Computed values

We ran r2SCAN meta-GGA on Ca2Pt4GeAs3 (P-4m2) and found that its shortest Pt–As bond length is 2.44 Å, its shortest Pt–Ge bond length is 2.52 Å and its shortest Ca–As bond length is 3.28 Å. We ran HSE06 hybrid DFT on Rb2HPO4 (#4) and found that its calculated E_gap is 6.08 eV. We ran r2SCAN meta-GGA on Sc4RhIr2 (#166) and found that its average Sc Bader charge is 1.54 e, its average Rh Bader charge is -1.30 e and its average Ir Bader charge is -2.43 e. When lanthanum oxynitrate (LaO(NO3)) (#59) is calculated with r2SCAN meta-GGA, the electron effective mass for density of states calculations is 7.3 m0, the CB effective density of states at 300 K is 5e+20 cm^-3, the spacing of the two lowest CBs is 0.64 eV, the hole effective mass mp* is 2.2 m0, the m*_DOS,h is 3.7 m0 and the valence-band effective DOS at 300 K is 1.8e+20 cm^-3. When Zr6CO (#163) is calculated with r2SCAN meta-GGA (remark: metallic, and in good metals electrons carry most of the heat), the Pugh's ratio B/G is 2.30, the compressional wave velocity is 5.71 km/s, the shear wave velocity is 2.99 km/s, the average speed of sound is 3.35 km/s, the Debye temperature is 376 K and the minimum phonon thermal conductivity is 0.93 W m⁻¹ K⁻¹. We ran HSE06 hybrid DFT on Cs3NdBi2Te6 (C2/m) (remark: 4f levels left out) and found that its calculated E_gap is 2.31 eV. We ran r2SCAN meta-GGA on MnCoRuGe (F-43m) and found that its largest spin magnetic moment in an atom-centered sphere is 3.45 μ_B. We ran r2SCAN meta-GGA on Hf2Cu3Ga4 (#64) and found that its formation energy from the elements is -0.36 eV/atom. We ran r2SCAN meta-GGA on Y4AgSeS2 (#10) and found that its absorption cross section per particle volume (C_abs/V) for a small sphere immersed in water, 400 to 700 nm is 32 μm²/μm³ and its absorption cross section per particle volume (C_abs/V) for a small sphere immersed in water, 700 to 1350 nm is 8.3 μm²/μm³. We ran r2SCAN meta-GGA on TiVCu (P4/nmm) and found that its electronic density of states at the Fermi level N(EF) is 0.80 per eV per atom. When GdCdSn2 (#123) is calculated with r2SCAN meta-GGA, the number of 5d electrons per gadolinium atom in filled states is 2.5, the Gd 5d-band center vs. EF (occupied states) is -2.63 eV, the number of 4f electrons per gadolinium atom in filled states is 7.1, the Gd 4f-band center vs. EF (occupied states) is -5.72 eV, the number of 4d electrons per cadmium atom in filled states is 9.9 and the Cd 4d-band center vs. EF (occupied states) is -9.36 eV. We ran r2SCAN meta-GGA on La5Pd2In (#140) and found that its ⟨V_Bader⟩(La) is 27.5 Å^3, its ⟨V_Bader⟩(Pd) is 30.2 Å^3 and its ⟨V_Bader⟩(In) is 41.7 Å^3.